Simulation summary

Formula  Symmetry  Functional  Remark  Energy of mixing from Ba3Nb2O8 and Ba3Ta2O8 in the R-3m structure [meV/atom]
NbTaBa3O8  R3m, no. 160  MACE-MPA-0 (machine-learned potential)  doubtful: the cell and its end members may not have kept one structure  1.241